Na2AgPS4 (I-42m) | Meep, on r²SCAN with the gap of HSE06 | polarization extinction ratio (PER) of the wire grid at 193 nm: 35.2 dB | WGP transmittance at 193 nm: 22 %
BaPb14Ti16SnO48 (Pmm2) | r²SCAN, at 0 K, by one route | spontaneous polarisation: 116.4 μC cm⁻²
lithium platinum germanide (Li₃Pt₄Ge) (Im3̄m) | r2SCAN | density: 13.95 g cm⁻³ | energy relative to the most stable decomposition products: -19 meV/atom | cohesive energy: 4.57 eV per atom | DOS at E_F: 0.13 per eV per atom
Cu₂SCl(113) surface (P4̄m2) | r2SCAN | E_surf: 0.4 J/m^2
YSb₃Se₆ (Pmn2₁) | MPB, on r²SCAN with the gap of HSE06 | min. pitch of two adjacent waveguides operating at 1310 nm: 812 nm
CuSiTe₂ (C2/m) | r²SCAN+rVV10 | bulk modulus K: 41 GPa
B₂P₂O₇F₂ (C2) | r2SCAN | net spin moment: 0.0 μB/atom
(NO)(PF6) (R3), (11-20) surface | r²SCAN+rVV10 | E_surf: 0.1 J/m^2
GaAl2P3 (Amm2) | r2SCAN | bulk modulus K: 80 GPa
RuB (P-6m2) | PBEsol | resistivity of a square wire of width 8 nm at 300 K, including spin-orbit coupling: 10.8 uOhm cm
In₂SrAsP (P6₃mc) | G0W0 with spin-orbit coupling | theoretical electronic band gap: 0.8 eV
Ga₃B₁₇N₁₈ (Amm2) | r²SCAN with independent particles and HSE06's gap, where absorption reaches 1 per μm (remark: by direct transitions alone, 0.06 eV above the indirect gap) | optical absorption edge taken at α = 1 μm⁻¹: 3.43 eV